Calculated properties

Q: What does RPBE give for a near-interface dangling-bond defect on a Si atom bonded to three O atoms, in SiO2 on (001) silicon (model 2) (2.6 Å into the amorphous SiO2 from interface 1, total charge 0, reaction: Si-H + H2O → Si-OH + H2) (remark: one path at one site in one model; not checked against measurements)?
A: The forward activation energy is 2.16 eV.

Q: What does DFT (r2SCAN) give for a regular Zn-O bond near the interface of amorphous HfO2 on amorphous InGaZnO4 (0.4 Å into the amorphous HfO2 from interface 1, total charge 0, reaction: Zn-O + H2O → Zn-OH + H-O) (remark: one path at one site in one model; not checked against measurements)?
A: The forward activation energy is 1.38 eV, the reverse energy barrier is 1.52 eV and the energy change of the reaction (products minus reactants) is -0.15 eV.

Q: What does hybrid DFT (HSE06) give for an O3≡Si• dangling bond near the SiO2/Si0.75Ge0.25(001) interface, with the Si0.75Ge0.25 pseudomorphically strained to Si (3.6 Å into the amorphous SiO2 from interface 2, total charge 0, reaction: Si-H → bare Si + H on a nearby anion) (remark: one path at one site in one model; this method missed its lab check)?
A: The forward activation energy is 3.75 eV, the reverse energy barrier is 1.29 eV and the energy change of the reaction (products minus reactants) is 2.46 eV.

Task: estimate the r2SCAN+rVV10 result for an O vacancy near the interface of amorphous SiO2 on amorphous InGaZnO4 (model 2) (1.8 Å into the amorphous SiO2 from interface 1, total charge 0, reaction: Si-Si + H2 → Si-H + H-Si) (remark: one path at one site in one model; not checked against measurements).
Answer: forward activation energy 1.55 eV, reverse energy barrier 3.39 eV and energy change of the reaction (products minus reactants) -1.84 eV

Task: estimate the DFT (r2SCAN) result for a near-interface C dangling bond (top-layer C_Si, three C–C back bonds) in model 4 of polar-face 4H-SiC/SiO2 (0.9 Å into the 4H-SiC from interface 1, the Si face, (0001), of 4H-SiC against SiO2, total charge 0, reaction: C• + HCl → C-Cl + H) (remark: one path at one site in one model; not checked against measurements).
Answer: forward activation energy 1.37 eV, reverse energy barrier 0.07 eV and energy change of the reaction (products minus reactants) 1.30 eV

Task: estimate the r2SCAN+rVV10 result for an N DB with two Si back bonds and one Ga back bond near the Si3N4/GaN interfaces on the polar faces (1.1 Å into the amorphous Si3N4 from interface 1, the Ga face, (0001), of GaN against Si3N4, total charge 0, reaction: N• + H2 → N-H + H) (remark: one path at one site in one model; the released atom ends up bonded, not free; not checked against measurements).
Answer: forward activation energy 0.19 eV